Computed values

Compound & Space group & System & Theory & Remark & top zone-centre optical mode [cm^-1] \\
\hline
cubic Ni$_{3}$SnN & No. 221 & (111) plane strained biaxially by +1.5% & MACE-MPA-0 (machine-learned potential) & without LO-TO splitting & 400 \\